[hybrid DFT (HSE06)] SrAgAs (P63/mmc, #194): computed smallest valence-to-conduction band separation at the same k-point = 0.43 eV
[hybrid DFT (HSE06)] Tl2U2O7 (Imma, #74): computed smallest valence-to-conduction band separation at the same k-point = 3.53 eV
[hybrid DFT (HSE06)] Y2O2(CO3) (yttrium oxycarbonate) (Cm, #8): computed smallest valence-to-conduction band separation at the same k-point = 6.09 eV
[hybrid DFT (HSE06)] PbHfO4 (I41/a, #88): computed smallest valence-to-conduction band separation at the same k-point = 2.90 eV
[HSE06+D3] Cu3Al2Se4Br (I-4m2, #119): computed smallest valence-to-conduction band separation at the same k-point = 2.03 eV, theoretical density = 5.01 g cm⁻³, energy above the lowest-energy combination of other phases = 29 meV/atom
[HSE06+D3] TaOF2 (C2/m, #12): computed smallest valence-to-conduction band separation at the same k-point = 1.42 eV, theoretical density = 7.52 g cm⁻³, energy above the lowest-energy combination of other phases = 241 meV/atom
[DFT (r2SCAN)] Ca4GeSbF (I4mm): computed smallest valence-to-conduction band separation at the same k-point = 0.92 eV
[hybrid DFT (HSE06)] CdInBr3 (Pnma, #62): computed smallest valence-to-conduction band separation at the same k-point = 3.25 eV, theoretical density = 4.81 g cm⁻³
[hybrid DFT (HSE06)] Ca5Si2N6 (C2/m): computed smallest valence-to-conduction band separation at the same k-point = 3.79 eV
[hybrid DFT (HSE06)] zinc-blende beryllium telluride: computed smallest valence-to-conduction band separation at the same k-point = 4.47 eV, theoretical density = 5.07 g cm⁻³, energy above the lowest-energy combination of other phases = -500 meV/atom [expt.: smallest direct gap = 4.1 eV (298 K), density = 5.09 g/cm³ (zincblende, calculated density)]
[hybrid DFT (HSE06)] SrOsO5 (P21/c, #14): computed smallest valence-to-conduction band separation at the same k-point = 2.65 eV
[hybrid DFT (HSE06)] SrMg2Bi2 (P-3m1, #164): computed smallest valence-to-conduction band separation at the same k-point = 1.13 eV
[DFT (r2SCAN)] HfZnPN (R-3m, #166): computed smallest valence-to-conduction band separation at the same k-point = 1.38 eV
[hybrid DFT (HSE06)] Li2PbCl6 (P-31m, #162): computed smallest valence-to-conduction band separation at the same k-point = 2.73 eV
[hybrid DFT (HSE06)] Ba2HfZrO6 (Fm-3m, #225): computed smallest valence-to-conduction band separation at the same k-point = 4.91 eV
[hybrid DFT (HSE06)] TlPb2BrCl6 (P21/c, #14): computed smallest valence-to-conduction band separation at the same k-point = 2.87 eV